Simulation summary

Crystal & Space group & Case & Theory & Net magnetic moment [μB/atom] \\
\hline
tetragonal Fe$_{10}$Sr$_4$NaAs$_{10}$ & I4/m, tetragonal & - & PBE & 0.01 \\
rhombohedral FeMnC$_2$O$_6$ & R$\bar{3}$, rhombohedral & - & r2SCAN+rVV10 & 0.10 \\
cubic VZrCl$_6$ & Fm$\bar{3}$m, cubic & lattice parameters set to ZrTaCl$_6$ values & r2SCAN & 0.38 \\
cubic NdSmZn$_2$ & Fm$\bar{3}$m, cubic & - & LDA & 2.55 \\